## Ni₂B (space group I4/mcm, No. 140), temperature: 1600
PET-MAD, by classical dynamics at 300 K results
linear expansion coefficient α at room temperature from uMLIP molecular dynamics: 13.7 ppm/°C

## Cu₂SiTe₃ (space group Cc, No. 9), temperature: 1200
PET-MAD, by classical dynamics at 300 K results
linear expansion coefficient α at room temperature from uMLIP molecular dynamics: 11.0 ppm/°C